{"formula": "reaction AlH(CH3)2* → AlH(CH3)* + CH3* on Al-terminated RuAl(100) precovered with 1.9 tmm per nm²", "case": "1.07 nm² cell, tmm: trimethylenemethane", "xc": "rev-vdW-DF2", "dTS(Al-C), breaking bond [Å]": 3.59, "transition-state imaginary-mode wavenumber with immobile slab atoms, sign dropped [cm-1]": 83, "change in forward activation energy on including zero-point energy [eV]": -0.01}
{"formula": "reaction Al(CH3CH(CH2)CH3)2(acac)* → Al(CH3CH(CH2)CH3)(acac)* + CH3CH(CH2)CH3* on Al/Cu-terminated θ-CuAl2(101)", "case": "acac: acetylacetonate", "xc": "rev-vdW-DF2", "dTS(Al-C), breaking bond [Å]": 2.52, "transition-state imaginary-mode wavenumber with immobile slab atoms, sign dropped [cm-1]": 28, "total net Bader charge of the adsorbed species in the TS geometry [e]": -1.43, "change in forward activation energy on including zero-point energy [eV]": -0.04}